DFT results

* Sc3TlIn2Te6 [C2/m]: DFT (PBEsol) polycrystalline shear modulus in the Voigt-Reuss-Hill approximation 24.18 GPa, isotropic Young's modulus in the Voigt–Reuss–Hill (VRH) scheme 59.79 GPa, highest phonon frequency at q = 0 for the cell used in the calculation 239.6 cm⁻¹, E_mix (ref. ScInTe2 and ScTlTe2, both R-3m) 1.258 meV per atom, Poisson's ratio (Voigt–Reuss–Hill average) 0.236, longitudinal sound velocity v_l (polycrystalline) 3.338 km/s
* Ti3WAl4 [C2]: MACE-MPA-0 (machine-learned potential) polycrystalline shear modulus in the Voigt-Reuss-Hill approximation 67.23 GPa, isotropic Young's modulus in the Voigt–Reuss–Hill (VRH) scheme 174.5 GPa, Poisson's ratio (Voigt–Reuss–Hill average) 0.297, longitudinal sound velocity v_l (polycrystalline) 6.371 km/s, speed of sound (shear waves, polycrystal) 3.421 km/s, Debye temperature derived from elastic moduli 453.9 K
* HgGeO3 [R-3c]: MACE-MPA-0 (machine-learned potential) polycrystalline shear modulus in the Voigt-Reuss-Hill approximation 77.13 GPa, isotropic Young's modulus in the Voigt–Reuss–Hill (VRH) scheme 200.5 GPa, highest phonon frequency at q = 0 for the cell used in the calculation 605.3 cm⁻¹, Poisson's ratio (Voigt–Reuss–Hill average) 0.299, longitudinal sound velocity v_l (polycrystalline) 5.356 km/s, speed of sound (shear waves, polycrystal) 2.866 km/s
* monoclinic SbInSe2 [Cm]: DFT (PBEsol) (remark: doubtful: it relaxed to a cell whose proportions differ from the given one's by over 8%) polycrystalline shear modulus in the Voigt-Reuss-Hill approximation 15.94 GPa, isotropic Young's modulus in the Voigt–Reuss–Hill (VRH) scheme 41.46 GPa, C11 55.49 GPa, C12 23.71 GPa, C13 24.61 GPa, C33 55.33 GPa
* Ba3RaF8 [Pm-3m]: PET-MAD-S 1.6+D3(BJ) (machine-learned potential) polycrystalline shear modulus in the Voigt-Reuss-Hill approximation 26.83 GPa, isotropic Young's modulus in the Voigt–Reuss–Hill (VRH) scheme 70.19 GPa, highest phonon frequency at q = 0 for the cell used in the calculation 310.4 cm⁻¹, E_mix (ref. RaF2 and BaF2, both Fm-3m) -11.96 meV per atom, Poisson's ratio (Voigt–Reuss–Hill average) 0.308, longitudinal sound velocity v_l (polycrystalline) 4.222 km/s
* tetragonal Ni-Cu-Al compound Ni5CuAl4 [P4/mmm]: PET-OMat-S (machine-learned potential) polycrystalline shear modulus in the Voigt-Reuss-Hill approximation 56.50 GPa, isotropic Young's modulus in the Voigt–Reuss–Hill (VRH) scheme 151.7 GPa, C11 180.6 GPa, C12 151.0 GPa, C13 148.3 GPa, C33 190.9 GPa
* tetragonal Nb-Au-In compound NbAuIn2 [P4/mmm]: MACE-MPA-0 (machine-learned potential) polycrystalline shear modulus in the Voigt-Reuss-Hill approximation 41.45 GPa, isotropic Young's modulus in the Voigt–Reuss–Hill (VRH) scheme 110.8 GPa, C11 137.5 GPa, C12 81.63 GPa, C13 107.2 GPa, C33 174.9 GPa
* orthorhombic ScBr2I [Cmcm]: DFT (PBEsol) polycrystalline shear modulus in the Voigt-Reuss-Hill approximation 7.23 GPa, isotropic Young's modulus in the Voigt–Reuss–Hill (VRH) scheme 17.74 GPa, Poisson's ratio (Voigt–Reuss–Hill average) 0.227, longitudinal sound velocity v_l (polycrystalline) 2.178 km/s, speed of sound (shear waves, polycrystal) 1.294 km/s
* cubic Hf-Ir-Au-In compound HfIrAuIn [F-43m]: PET-OMAD-S (machine-learned potential) polycrystalline shear modulus in the Voigt-Reuss-Hill approximation 22.80 GPa, isotropic Young's modulus in the Voigt–Reuss–Hill (VRH) scheme 65.50 GPa, C11 175.9 GPa, C12 170.7 GPa, C44 64.04 GPa, Poisson's ratio (Voigt–Reuss–Hill average) 0.437
* tetragonal Cd2SbI [I-42d]: DFT (PBEsol) polycrystalline shear modulus in the Voigt-Reuss-Hill approximation 8.66 GPa, isotropic Young's modulus in the Voigt–Reuss–Hill (VRH) scheme 23.57 GPa, C11 32.88 GPa, C12 25.36 GPa, C13 24.27 GPa, C33 40.35 GPa
* ZrOTe [P4/nmm]: r2SCAN meta-GGA polycrystalline shear modulus in the Voigt-Reuss-Hill approximation 29.97 GPa, isotropic Young's modulus in the Voigt–Reuss–Hill (VRH) scheme 73.47 GPa, C11 207.8 GPa, C12 58.72 GPa, C13 7.27 GPa
* KNa2VO4 [I-42m]: LDA+U polycrystalline shear modulus in the Voigt-Reuss-Hill approximation 20.40 GPa, isotropic Young's modulus in the Voigt–Reuss–Hill (VRH) scheme 54.23 GPa, C11 120.4 GPa, C12 29.52 GPa, C13 39.03 GPa
* monoclinic Ag2HgSiSeTe3 [Cm]: DFT-LDA polycrystalline shear modulus in the Voigt-Reuss-Hill approximation 15.30 GPa, isotropic Young's modulus in the Voigt–Reuss–Hill (VRH) scheme 41.55 GPa, Poisson's ratio (Voigt–Reuss–Hill average) 0.358, longitudinal sound velocity v_l (polycrystalline) 3.242 km/s, speed of sound (shear waves, polycrystal) 1.525 km/s, Debye temperature derived from elastic moduli 167.1 K
* tetragonal lithium silver chloride (Li3AgCl4) [I-42m]: SevenNet-0 (machine-learned potential) polycrystalline shear modulus in the Voigt-Reuss-Hill approximation 7.28 GPa, isotropic Young's modulus in the Voigt–Reuss–Hill (VRH) scheme 19.84 GPa, C11 29.41 GPa, C12 21.32 GPa, C13 21.18 GPa, C33 29.31 GPa
* rhombohedral Pb3SnSe3Te [R3m]: MACE-MPA-0 (machine-learned potential) polycrystalline shear modulus in the Voigt-Reuss-Hill approximation 20.94 GPa, isotropic Young's modulus in the Voigt–Reuss–Hill (VRH) scheme 53.94 GPa, C11 69.91 GPa, C12 25.13 GPa, C13 33.73 GPa, C33 57.33 GPa
* orthorhombic Zn2SiO4 [Cmmm]: SevenNet-0 (machine-learned potential) polycrystalline shear modulus in the Voigt-Reuss-Hill approximation 47.85 GPa, isotropic Young's modulus in the Voigt–Reuss–Hill (VRH) scheme 130.6 GPa, Poisson's ratio (Voigt–Reuss–Hill average) 0.365, longitudinal sound velocity v_l (polycrystalline) 6.512 km/s, speed of sound (shear waves, polycrystal) 3.006 km/s, Debye temperature derived from elastic moduli 468.2 K [measured: Zn2SiO4 (willemite, R-3): Debye temperature 815 K (298 K, calorimetric, effective value from room-temperature heat capacity)]
* tetragonal cesium strontium fluoride (Cs2SrF4) [I4/mmm]: DFT (PBEsol) polycrystalline shear modulus in the Voigt-Reuss-Hill approximation 14.19 GPa, isotropic Young's modulus in the Voigt–Reuss–Hill (VRH) scheme 37.30 GPa, C11 70.68 GPa, C12 11.51 GPa, C13 18.67 GPa
* CdZn5Se2Te4 [P3m1]: Stillinger-Weber (force field) polycrystalline shear modulus in the Voigt-Reuss-Hill approximation 25.54 GPa, isotropic Young's modulus in the Voigt–Reuss–Hill (VRH) scheme 67.06 GPa, C11 94.09 GPa, C12 43.91 GPa, C13 40.07 GPa, C33 100.9 GPa
* hexagonal titanium rhodium germanide (TiRhGe) [P-62m]: PET-MAD-S 1.6 (machine-learned potential) polycrystalline shear modulus in the Voigt-Reuss-Hill approximation 61.95 GPa, isotropic Young's modulus in the Voigt–Reuss–Hill (VRH) scheme 165.5 GPa, C11 266.6 GPa, C12 119.5 GPa, C13 135.4 GPa, C33 205.9 GPa
* triclinic CdZnI3Br [P1]: rVV10 polycrystalline shear modulus in the Voigt-Reuss-Hill approximation 3.05 GPa, isotropic Young's modulus in the Voigt–Reuss–Hill (VRH) scheme 8.32 GPa, Poisson's ratio (Voigt–Reuss–Hill average) 0.363
* Cu2CdGeTe2Se2 [Fmm2]: PET-MAD-S 1.6 (machine-learned potential) polycrystalline shear modulus in the Voigt-Reuss-Hill approximation 20.33 GPa, isotropic Young's modulus in the Voigt–Reuss–Hill (VRH) scheme 54.20 GPa, highest phonon frequency at q = 0 for the cell used in the calculation 233.8 cm⁻¹, Poisson's ratio (Voigt–Reuss–Hill average) 0.333, longitudinal sound velocity v_l (polycrystalline) 3.733 km/s, speed of sound (shear waves, polycrystal) 1.869 km/s
* InY2Ag [P4/mmm]: PET-MAD-S 1.6 (machine-learned potential) polycrystalline shear modulus in the Voigt-Reuss-Hill approximation 26.37 GPa, isotropic Young's modulus in the Voigt–Reuss–Hill (VRH) scheme 68.96 GPa, C11 84.42 GPa, C12 49.97 GPa, C13 46.81 GPa, C33 81.77 GPa
* cubic potassium rubidium telluride (KRbTe) [F-43m]: DFT (PBEsol) polycrystalline shear modulus in the Voigt-Reuss-Hill approximation 6.09 GPa, isotropic Young's modulus in the Voigt–Reuss–Hill (VRH) scheme 15.87 GPa, C11 22.36 GPa, C12 8.88 GPa, C44 5.70 GPa
* orthorhombic Hf-Mn-In compound Hf3Mn2In [Cmmm]: MACE-MPA-0 (machine-learned potential) polycrystalline shear modulus in the Voigt-Reuss-Hill approximation 48.57 GPa, isotropic Young's modulus in the Voigt–Reuss–Hill (VRH) scheme 125.0 GPa, Poisson's ratio (Voigt–Reuss–Hill average) 0.287, longitudinal sound velocity v_l (polycrystalline) 3.720 km/s, speed of sound (shear waves, polycrystal) 2.033 km/s, Debye temperature derived from elastic moduli 258.0 K
* tetragonal zinc cadmium mercury sulfide (ZnCd2HgS4) [P-42m]: PET-OMat-S (machine-learned potential) polycrystalline shear modulus in the Voigt-Reuss-Hill approximation 20.88 GPa, isotropic Young's modulus in the Voigt–Reuss–Hill (VRH) scheme 55.66 GPa, highest phonon frequency at q = 0 for the cell used in the calculation 280.0 cm⁻¹, E_mix (ref. Cd3HgS4 and Zn3HgS4, both P-43m) 4.805 meV per atom, Poisson's ratio (Voigt–Reuss–Hill average) 0.333, longitudinal sound velocity v_l (polycrystalline) 4.007 km/s
* InGa3Sb4 [Cm]: DFT (PBEsol) polycrystalline shear modulus in the Voigt-Reuss-Hill approximation 27.43 GPa, isotropic Young's modulus in the Voigt–Reuss–Hill (VRH) scheme 69.29 GPa, Poisson's ratio (Voigt–Reuss–Hill average) 0.263, Vickers hardness (empirical model) 4.142 GPa, longitudinal sound velocity v_l (polycrystalline) 3.900 km/s, speed of sound (shear waves, polycrystal) 2.211 km/s
* rhombohedral CdInAsTe [R3m]: PET-OMat-S (machine-learned potential) polycrystalline shear modulus in the Voigt-Reuss-Hill approximation 16.72 GPa, isotropic Young's modulus in the Voigt–Reuss–Hill (VRH) scheme 43.98 GPa, C11 65.58 GPa, C12 26.42 GPa, C13 25.13 GPa, C33 73.17 GPa
* rhombohedral Ca-Co-Pt compound Ca2CoPt3 [R-3m]: PET-OMat-S (machine-learned potential) (remark: not the ground state) polycrystalline shear modulus in the Voigt-Reuss-Hill approximation 54.73 GPa, isotropic Young's modulus in the Voigt–Reuss–Hill (VRH) scheme 141.4 GPa, C11 208.3 GPa, C12 76.46 GPa, C13 62.15 GPa, C33 203.6 GPa
* triclinic MgGaAlSeSTe2 [P1]: SevenNet-0 (machine-learned potential) polycrystalline shear modulus in the Voigt-Reuss-Hill approximation 13.12 GPa, isotropic Young's modulus in the Voigt–Reuss–Hill (VRH) scheme 33.91 GPa, highest phonon frequency at q = 0 for the cell used in the calculation 379.5 cm⁻¹, E_mix (ref. MgGaAlSe2Te2 and MgGaAlS2Te2, both P1) 0.114 meV per atom, Poisson's ratio (Voigt–Reuss–Hill average) 0.292, longitudinal sound velocity v_l (polycrystalline) 3.318 km/s
* Sn4PbSe5 [I4/m]: PET-OMAD-S (machine-learned potential) polycrystalline shear modulus in the Voigt-Reuss-Hill approximation 22.21 GPa, isotropic Young's modulus in the Voigt–Reuss–Hill (VRH) scheme 57.99 GPa, Poisson's ratio (Voigt–Reuss–Hill average) 0.306, longitudinal sound velocity v_l (polycrystalline) 3.442 km/s, speed of sound (shear waves, polycrystal) 1.821 km/s, Debye temperature derived from elastic moduli 202.8 K
* tetragonal CaZnSiTe4 [I-4]: AM05 polycrystalline shear modulus in the Voigt-Reuss-Hill approximation 9.60 GPa, isotropic Young's modulus in the Voigt–Reuss–Hill (VRH) scheme 24.40 GPa, highest phonon frequency at q = 0 for the cell used in the calculation 371.2 cm⁻¹, Poisson's ratio (Voigt–Reuss–Hill average) 0.271, longitudinal sound velocity v_l (polycrystalline) 2.537 km/s, speed of sound (shear waves, polycrystal) 1.421 km/s
* MgLa2SiO6 [R-3]: DFT (PBEsol) (remark: doubtful: two programs disagree under PBEsol) polycrystalline shear modulus in the Voigt-Reuss-Hill approximation 67.29 GPa, isotropic Young's modulus in the Voigt–Reuss–Hill (VRH) scheme 179.1 GPa, C12 155.1 GPa, Poisson's ratio (Voigt–Reuss–Hill average) 0.331, longitudinal sound velocity v_l (polycrystalline) 6.412 km/s, speed of sound (shear waves, polycrystal) 3.225 km/s